Calculated properties

Crystal & Symmetry & Case & Method & Remark & Result \\
\hline
the reaction CH3CH2OH* → CH3CHOH* + H* on Ru(0001) precovered with 1.9 chd per nm² & - & 1.59 nm² cell, chd: 1,3-cyclohexadiene & optB88-vdW//rev-vdW-DF2 & not checked against measurements & energy of reaction with all species adsorbed separately -0.07 eV \\
Gd-doped m-ZrO$_{2}$ (P21/c), 12.5 cat% Gd, with 3.12% compensating O vacancies & - & Zr$_{28}$Gd$_{4}$O$_{62}$ SQS supercell, one configuration, matched to the polar phase's (111) plane at +2% biaxial strain, own lowest-energy orientation & PBEsol & not checked against measurements; the polar phase is strongly distorted; a more distorted form of the stress-free polar phase is lower & ΔE vs. polar Pca21 film -12.5 meV per formula unit \\
the aqueous equilibrium [TeO(C2H3O2)(OH)4]⁻ ⇌ [TeO2(C2H3O2)(OH)3]²⁻ + H⁺ & - & ligand, in any protonation state: acetate & PBE0-D3(BJ)/SMD//B3LYP-D4 with no outer waters and a literature proton hydration energy & the same calculation in ωB97M-V/SMD missed its lab check; the method's mean absolute error on like measurements is 4.1 log units & −log₁₀ K$_{a}$ (T = 25 °C) 15.4 \\
diamond(111) surface, 1 ML H (one per top C atom) & - & etch step (*C)3CH + F(g) → (*C)3C• + HF(g) (F• taking H), periodic surface cell, 0.88 nm² in area & HSE06-D3(BJ)//r2SCAN+rVV10 & not checked against measurements; its electronic state is in doubt; the gas has taken charge in one state, which semilocal DFT tends to put too low & adsorption energy of the unreacted molecule (negative = exothermic) -0.91 eV \\
vacancy on an O site near the interface of SiO$_{2}$ with polar-face 4H-SiC (structure model 4) & - & 5.1 Å into the amorphous SiO2 from interface 1, the Si face, (0001), of 4H-SiC against SiO2, total charge 0, reaction: Si-Si + a free H atom → Si• + H-Si, or a bridge of H & r2SCAN & one path at one site in one model; may include a change elsewhere in the stack; the start is hardly a minimum; not checked against measurements & forward energy barrier 0.03 eV; reaction energy ΔE$_{r}$ (E$_{FS}$ − E$_{IS}$) -2.36 eV \\
unmodified copper (110) & - & ordered monolayer of the carboxylic acid C19H38O2 (R-COOH → RCOO* + ½ H2, R = octadecyl) & BEEF-vdW on rev-vdW-DF2 geometries & not checked against measurements; a thicker slab binds a little more weakly; a small difference, which magnifies errors & reaction energy ΔE$_{r}$ per molecule inserted into the monolayer (from 3.72 to 4.46 molecules/nm², negative if downhill) -1.9 eV; reaction energy ΔE$_{r}$ per molecule inserted into the monolayer (from 4.46 to 5.58 molecules/nm², negative if downhill) -0.3 eV \\
the first transition state in the aqueous cleavage of the Si-H bond of Si(OH)-H on an edge of a ten-atom cage cut from silicon and capped with H, as on a (100) face (a cluster model of silicon) by NH2O⁻ & - & 3 further explicit waters, etchant at 1 mol/L, associative path; at this point: Si-O forms and H transfer & B3LYP-D4/C-PCM & - & Si–H_LG distance (LG: leaving group) 1.489 Å; abs(ν$_{imag}$) 129 cm⁻¹; internuclear distance of the nascent Si–O bond 2.478 Å; bond angle between the attacking and departing groups 81 deg \\
an adlayer of atomic O on Ir(100) & - & 1.19 nm² cell & optB88-vdW//rev-vdW-DF2 & - & ΔE$_{f}$ per adsorbate at 14.3 nm^-2 vs. O$_{2}$(g), mean -1.56 eV; ΔE$_{f}$ per adsorbate at 15.9 nm^-2 vs. O$_{2}$(g), mean -1.25 eV \\
(101)-oriented alpha-cristobalite SiO$_{2}$ with 4.9 Q3 Si-OH surface sites per nm² & - & band of the N-N stretch of NH2 bonded to N (one mode per cell) at the reacting site after the step O-MoCl4* + N2H4 → O-MoCl3(NHNH2)* + HCl (earlier: MoCl5 binds at O-H and loses Cl as HCl), computational cell 1.6 nm² in area & PBEsol & such values missed their lab check in r2SCAN+rVV10; the product may have lower forms & harmonic frequency 1287 cm⁻¹ \\
HZO (HfZrO$_{4}$) & Pc, monoclinic & O self-interstitial ($\mathrm{O_{i}}$), spin magnetic moments of 1 and 0 μB in charge states -1 and -2, respectively & r2SCAN & one charge is never the lowest (negative U); the host also self-traps holes; such energies were too low in their lab check & vertical photoionisation energy for hole release from charge state -1 2.68 eV \\
4H-silicon carbide & - & Cl–P complex ($\mathrm{Cl_{C}}$–$\mathrm{P_{Si}}$), most stable configuration of each charge state & HSE06 & not checked against measurements & (+1/0) donor level above the valence band 2.48 eV; dε(+1/0)/dP, referenced to the VBM 6 meV/GPa; pressure coefficient of E$_{C}$ − ε(+1/0) -3 meV/GPa \\
otherwise H-saturated Si(110) surface & - & band of the Si-H stretch of SiH bonded to three Si (4 modes per cell) beside the reacting site before the step BCl3(g) → BCl2* + Cl* (at two bonded surface atoms (bare Si and bare Si)), computational cell 1.3 nm² in area & PBEsol & not checked against measurements & integrated IR absorption intensity per cell, polarised along the surface normal 30 km/mol \\
Bi_4 adsorbed on the (2×1) O/W(110) surface with 0.50 ML O in triply coordinated sites & - & lowest-energy structure lying parallel to the surface & r2SCAN+rVV10 & the flat form isn't level & r$_{min}$(Bi-Bi) within the cluster 3.03 Å; min. distance to a surface oxygen atom 2.25 Å; total Bader charge of the cluster 0.51 e; μ$_{spin}$(cluster), Hirshfeld 0.0 μB; adhesion energy from a single-point free-cluster reference at the supported geometry (positive if bound) 6.30 eV \\
O/Cl:Ge(100)-(2×1) (one Cl on every dimer atom, 1.6 O nm⁻²) & - & periodic surface cell, 1.28 nm² in area & HSE06//r2SCAN+rVV10 & a rebuilt layer, which a real surface needn't reach; r2SCAN+rVV10 missed its lab check on level shifts & vacuum level shift relative to the unmodified surface, referenced to the electrostatic potential deep in the slab 0.13 eV \\
rutile titanium dioxide & P4$_{2}$/mnm, tetragonal & substitutional Co on the Ti site ($\mathrm{Co_{Ti}}$), charge +1, spin 1, about C1 symmetry, nucleus: O with 3 Ti at 1.90 to 2.02 Å, 2.83 Å from the atom with the most spin & r2SCAN on HSE06 geometries & this charge is never the stable one; the sign means little, as η is near 1 & oxygen-17 quadrupole coupling constant (QCC) 1.35 MHz \\
Ru substituting for Sc at the Σ11 (113)[1-10] symmetric tilt grain boundary in L12 Al3Sc & - & 0.9 solute atoms per nm² & LAK + Landauer transport & the same calculation in r2SCAN missed its lab check on pure metals' clean boundaries; may not be converged & ΔRA relative to the clean boundary -0.010 fΩ m²; specific resistance 1.76 fΩ m²; average probability of electron reflection 50.1 %; ballistic Landauer conductance per unit area 0.2846 ×10¹⁵ S/m² \\